At the r²SCAN level, Y4TiIr5 (space group P4/mmm) shows a C11 of 223 GPa, a C12 of 101 GPa, a C13 of 118 GPa, a C33 of 267 GPa, a C44 of 58.4 GPa and a C66 of 52.5 GPa.